Calculated properties

Sc4CN3 (space group No. 221) by DFT (r2SCAN) => density 4.14 g/cm3, ΔE vs. competing phases 114 meV/atom, atomization energy per atom 6.43 eV atom⁻¹, Fermi-level density of states 0.23 per eV per atom
TaReSi4 (space group No. 123) by DFT (r2SCAN) => compression modulus 218 GPa
AgGaTeS (space group No. 33), temperature: 900, bands: hse06, carriers: electrons, doping: 19 by phonons at Γ and the response to a field (r2SCAN) => static relative permittivity supplied to AMSET 10.6, effective POP energy 24 meV
Sr2PaP3 (space group No. 12) by r2SCAN+rVV10 => static dielectric constant ε_0 34
Lu2ScAlO6 (space group No. 14) by hybrid DFT (HSE06) => theoretical minimum direct band gap 6.63 eV
AuTa3O8 (space group No. 2) by DFT (r2SCAN) => volume 14 A^3/atom
Si17C18 (space group No. 8) by DFT (r2SCAN) => heat of formation -0.2 eV atom⁻¹
Cu2GaBS4 (space group No. 33) by DFT (r2SCAN) => heat of formation -0.6 eV atom⁻¹